Calculated properties

1. Cu₄O₃ (I4₁/amd), zinc-for-copper substitution (4-fold site), 1/16 substitution: SevenNet-l3i5 (machine-learned potential) energy of substitution -1.15 eV
2. ordered Sn₀.₁Si₀.₉ (I4̄): HSE theoretical largest Eg near the Fermi energy 1.146 eV, theoretical gap between the highest occupied and lowest unoccupied levels 1.146 eV
3. Zr₈C₃N₂ (C2/m): r2SCAN+SOC theoretical E_gap 0.00 eV
4. perovskite GdMnO₃: r²SCAN (remark: not the ground state) maximum spin magnetic moment on a single atom 6.934 μ_B